DFT results

Al3GaS2Se2Te2 [P1, No. 1]; PBEsol; conduction-band effective mass 0.35 mₑ
Cu2Se4Si(101) slab [I-42m, No. 121], film thickness 9.5 Å; WC; calculated E_gap 0.00 eV
SrAu2Ga2Sn, (11-20) film, about 9 Å thick, with Cd for the outermost Au; HSE06; average DOS within approximately ±0.2 eV of the Fermi level 0.339 states/eV per atom
Al7As6Sb [Cm, No. 8]; r2SCAN; lattice parameter along the a axis 13.48 Å; cell length b 4.067 Å; c-axis length 12.19 Å
Hf2V3Fe intermetallic [P63/mmc, No. 194]; PET-OMat-S (machine-learned potential); K_0 150 GPa
CaCoGa4 intermetallic [Pmma, No. 51], (001) face, film thickness 20.3 Å; r2SCAN; surface energy γ 1.03 J m-2
BaCuO6Te(11-20) slab [P312, No. 149], film thickness 7.7 Å; r2SCAN; surface energy γ 0.97 J m-2
Al9As2GeIn2Sb10 [P3m1, No. 156], intermediate defect pair; r2SCAN (remark: doubtful: the moment doesn't fit the electron count, so bands are partly filled on this k-mesh); total spin moment m_s of the cell 1.333 μB; maximum spin magnetic moment on a single atom 0.102 μB
Ca2Fe2Ge2N [C2/m, No. 12], O substitutional on N, 1 in every 4 substituted; r2SCAN; lattice parameter along the a axis 11.17 Å; cell length b 3.856 Å; c-axis length 7.108 Å; ⟨d_NN⟩ (dopant site, 2-fold coordination) 1.959 Å; volumetric strain based on volume per atom 5.394 %
Sc5BiTe4 (scandium bismuth telluride) [Immm, No. 71], (010) face, film thickness 5.8 Å; PBEsol; work function φ 3.77 eV
Ta3Ge2 (tantalum germanide) [P4/mbm, No. 127], (100) face, film thickness 3.4 Å; r2SCAN; average DOS within approximately ±0.2 eV of the Fermi level 0.941 states/eV per atom
K2LiGaAs2 (potassium lithium gallium arsenide) [Cmce, No. 64], (110) face, film thickness 9.6 Å; r²SCAN+rVV10+SOC; surface energy γ 0.55 J m-2
Sn7Ge3Si4 [P1], neutral Ge vacancy (site 1 of 3), 42-atom cell, from the pure elements; r2SCAN (remark: doubtful: a label or description may not fit the structure that was computed); formation energy E_f 2.27 eV
Mg4Zr4ZnCd [Cmmm]; MACE-MPA-0 (machine-learned potential); mean atomic volume 21.3 Å3/atom
Ga6In2SSe7 [P3m1, No. 156], Cl substitutional on Se (site 3 of 7), 1 in every 21 substituted; PBEsol+D3(BJ) (remark: doubtful); total spin moment m_s of the cell 0.268 μB; maximum spin magnetic moment on a single atom 0.048 μB
HfIrPtNi [Pmmm], Au substituting for Pt, 1 in 8; optPBE-vdW (remark: doubtful: it includes the strain energy of another functional's geometry); ΔE_sub 0.88 eV
YRu4P2 [P42/mnm]; r2SCAN; average DOS within approximately ±0.4 eV of the Fermi level 0.718 states/eV per atom
BiAuF6 (bismuth gold fluoride) [Immm, No. 71]; PBEsol; average DOS within approximately ±0.4 eV of the Fermi level 0.387 states/eV per atom
Ga3AlN4 (gallium aluminum nitride) [R3m, No. 160], (11-20) face, film thickness 7.9 Å; r2SCAN; surface energy γ 2.14 J m-2
1T-NbS2, Se substitutional on S, 12.5% Se-doped; r²SCAN+D3(BJ)-ATM; average DOS within approximately ±0.4 eV of the Fermi level 0.521 states/eV per atom
Cr3Ru intermetallic [P4/mmm, No. 123], (110) face, film thickness 6.0 Å; PBEsol (remark: doubtful); average DOS within approximately ±0.2 eV of the Fermi level 1.203 states/eV per atom; spin polarization near the Fermi level 17.74 %; maximum spin magnetic moment on a single atom 1.160 μB
Ag2Se3Si [Cmc21, No. 36]; HLE16; orientationally averaged effective hole mass (harmonic average) 1.054 mₑ
Ca3CuIn3Si2 (calcium copper indium silicide) [P-62m, No. 189], (10-10) face, film thickness 18.7 Å; LDA; average DOS within approximately ±0.2 eV of the Fermi level 0.349 states/eV per atom
CdCu2S4Si [Pmn21, No. 31], Mn substitutional on Si, 1 in every 4 substituted; LDA; total spin moment m_s of the cell 3 μB; maximum spin magnetic moment on a single atom 3.086 μB
Al2AsSb [Cm], neutral Al vacancy (next to 2 Al, 4 As and 2 Sb), 32-atom cell; r2SCAN; average DOS within approximately ±0.4 eV of the Fermi level 0.334 states/eV per atom
SrTe3 (strontium telluride) [P-421m, No. 113], (100) face, film thickness 7.8 Å; LDA; calculated lowest direct bandgap 1.055 eV
SeSr4Te3 [Cmmm, No. 65]; HLE17 (remark: doubtful); conduction-band effective mass 0.44 mₑ
NiAgZn4, (100) film, about 13 Å thick ({001} on the underlying tetragonal axes), with Cu for the outermost Zn; HSE06; average DOS within approximately ±0.2 eV of the Fermi level 0.284 states/eV per atom
Cu3SbTe4 [Pmn21], Mo substituting for Sb, 1 in 4; LDA (remark: doubtful: it includes the strain energy of another functional's geometry); ΔE_sub 1.16 eV
Pt3Cu4 intermetallic [I4/mmm, No. 139], (100) face, film thickness 5.5 Å; PBEsol; surface energy γ 2.04 J m-2
Ti2Mo2N3 (titanium molybdenum nitride) [I4/mmm, No. 139], neutral N vacancy (next to 2 Mo and 4 Ti), 35 atoms per supercell, pure elements as reference; HSE06 (remark: doubtful: it includes the strain energy of another functional's geometry); formation energy E_f 2.42 eV
As2Nb3P2Ta [C2, No. 5]; mBEEF; average DOS within approximately ±0.4 eV of the Fermi level 0.237 states/eV per atom